First-principles data

With r2SCAN+rVV10, we obtain for Zr(NEtMe)4 adsorbed on bare bixbyite Y2O3(111) (molecularly adsorbed at 0.52 per nm²) (remark: not checked against measurements) an E_ads (negative for stable adsorption) of -3.36 eV.
Calculations on TiBr4 adsorbed on Al-terminated Al3Ti(110) with r2SCAN+rVV10//rev-vdW-DF2 (remark: the same calculation in rev-vdW-DF2 missed its lab check; may include the slab's own magnetism; the program warned about an electronic state) yield an adsorption energy (negative values indicate binding) of -2.47 eV and an E_form (ref. Ti(s), HBr(g), H₂(g)) of -7.64 eV.
Calculations on Ni(111) with adsorbed CO₂ and no other surface species or termination layer (molecularly adsorbed at 1.20 per nm²) with r2SCAN+rVV10 (remark: this method missed its lab check) yield an E_ads (negative for stable adsorption) of -0.26 eV.
Calculations on Nb(CH3O)5 adsorbed on Si-terminated NbSi2(10-12) with rev-vdW-DF2 (remark: this method missed its lab check) yield an adsorption energy (negative values indicate binding) of -2.50 eV and a formation energy ΔEf with respect to solid niobium and gaseous CH₄, H₂O and H₂ of 0.02 eV.
With RPA@PBEsol//r2SCAN+rVV10, we obtain for EtSH adsorbed on bare Ge(100), with buckled dimers (p(2×2)) (molecularly adsorbed at 0.78 per nm²) (remark: this method missed its lab check) an E_ads (negative for stable adsorption) of -0.95 eV.
Calculations on AlMe2Cl adsorbed on bare α-Al2O3(1-102) (coverage 0.82 per nm², intact) with r2SCAN+rVV10 (remark: not checked against measurements; counts from the monomer, though the vapour can be largely dimers) yield an E_ads (negative for stable adsorption) of -3.08 eV.
Calculations on Ti(OMe)4 adsorbed on bare C54-TiSi2(001) (molecularly adsorbed at 0.64 per nm²) with r2SCAN+rVV10 (remark: not checked against measurements; the thin slab distorts; counts from the monomer, though the vapour can be largely dimers; the surface is metastable, as it has a lower form; a bond of the surface opens) yield an E_ads (negative for stable adsorption) of -3.87 eV.
Calculations on Sc(Me-amd)Cp2 adsorbed on Al/Sc-terminated Al3Sc(111) (Me-amd: N,N'-dimethylacetamidinate) with r2SCAN+rVV10//rev-vdW-DF2 (remark: the same calculation in rev-vdW-DF2 missed its lab check) yield an adsorption energy (negative values indicate binding) of -1.29 eV and a formation energy ΔEf with respect to solid scandium and gaseous CH₄, NH₃ and H₂ of 12.98 eV.